Calculations on a neutral vacancy on the Na sublattice in NaCdP (No. 186) (24-atom cell, μ_i = μ_i(pure element)) with MACE-MPA-0 (machine-learned potential) yield a defect formation energy of 1.3 eV.